ordered Sr0.75Ca0.25O [Pm-3m], N-for-O substitution (next to 6 Sr), substitution level 1/16; N12; net μ_spin per cell 1 μ_B; largest local magnetic moment (spin contribution) 0.605 μ_B
theta-CuAl2, Li-for-Al substitution, doped with 25% lithium; GGA-PBEsol; DOS within ~0.4 eV of E_F 0.293 states/eV per atom
La7Mg [Fm-3m], neutral Mg vacancy, in the magnesium-rich limit, using a cell of 32 atoms; PET-OMat-S (machine-learned potential); formation energy 1.61 eV
NaN3 (sodium azide) [C2/m]; BLYP+D3; average electron effective mass 0.99 m_0
Ba3Ga2 [C2/c], (110) surface, 12.3 Å film; optPBE-vdW (remark: doubtful: it includes the strain energy of another functional's geometry); γ_surf 0.44 J m⁻²
(101)-oriented ZnIr5Nb4 surface [P4/mmm], 8.5 Å thick; GGA-PBEsol; DOS within ~0.2 eV of E_F 0.975 states/eV per atom
Ta3Al2C [P4132], Sc substituting for Ta, 1 in 12; r²SCAN; substitutional energy 0.10 eV
InAu2SbBi2 [Cm]; optB88-vdW; DOS within ~0.4 eV of E_F 0.404 states/eV per atom
Ruddlesden-Popper Ni2K3F7; HSE06 (remark: not the ground state); calculated width of the largest electronic gap close to E_F 5.337 eV; calculated energy separation between the highest filled and lowest empty states 5.337 eV; largest local magnetic moment (spin contribution) 1.810 μ_B
Sn4Rh6La [P-6m2]; GGA-PBEsol; single-crystal elastic constant C33 218.7 GPa; single-crystal elastic constant C44 67.57 GPa; ν_VRH 0.353
TiSi3O8 [P3m1]; SevenNet-l3i5+D3(BJ) (machine-learned potential) (remark: doubtful: the cell and its end members may not have kept one structure); mixing energy relative to SiO2 and TiO2 in the P63/mmc structure 21.29 meV/atom
ZrRhCuSi2 [F222]; BEEF-vdW; DOS within ~0.4 eV of E_F 0.489 states/eV per atom
AlAg7 [I4/mmm]; EV93; calculated band gap 0.00 eV
Zr3Ba2O8 [C2/m]; MACE-MPA-0 (machine-learned potential); Voigt–Reuss–Hill shear modulus 35.79 GPa; Hill Young's modulus E_H 95.43 GPa; maximum phonon frequency at Γ (simulation cell) 602.3 cm-1; ν_VRH 0.333; v_L (polycrystal) 5.344 km/s; v_t (polycrystal) 2.672 km/s
Pd4Rh [R-3m], neutral N interstitial defect, in the palladium-rich limit, using a cell of 35 atoms; optB88-vdW (remark: doubtful: it includes the strain energy of another functional's geometry); formation energy 1.47 eV
rock-salt tin monoselenide, Hf-for-Sn substitution, doped with 6.25% hafnium; HSE06; calculated energy separation between the highest filled and lowest empty states 0.000 eV
HfTiV2Se8, neutral Se vacancy (next to 2 Hf and 1 V) in a sheet, 36-atom cell, from the pure elements; r²SCAN (remark: doubtful: it includes the strain energy of another functional's geometry); formation energy 1.84 eV
LaPbO2Cl [P21/m], (001) surface, 15.8 Å film; GGA-PBEsol; ionization energy 5.16 eV
Ni3TiGe2 [P6_3/mmc], Mn-for-Ti substitution, substitution level 1/6; r²SCAN; cell length a 4.007 Å; unit-cell edge length c 10.83 Å; avg. dopant–NN distance (14 neighbors) 2.738 Å; relative variation of the volume per atom -0.071 %
W4Mo4Nb2Ta [C2/m]; HSE06; calculated band gap 0.00 eV
Pt3PdZr4Ge4 [Pm]; r²SCAN; volume 17.1 Å³/atom
CuBa2O3 [Immm]; TM; DOS within ~0.4 eV of E_F 0.127 states/eV per atom
CuPdSr3, slab model of the (010) surface, about 8 Å thick, orientation given in the ordered crystal's axes, with barium in place of the outermost strontium; r²SCAN; workfunction 2.36 eV
CdHg3Te4 [R3m]; HISS; calculated width of the largest electronic gap close to E_F 0.473 eV; calculated energy separation between the highest filled and lowest empty states 0.473 eV